Simulation summary

NiAl (110) surface, bare before adsorption, with 17.3 × 10¹⁴ F atoms/cm² adsorbed, A = 0.92 nm² per surface cell by rev-vdW-DF2//r²SCAN+rVV10 (remark: a rebuilt layer, which a real surface needn't reach; r2SCAN+rVV10 missed its lab check on level shifts) => change in work function from the unmodified surface 0.87 eV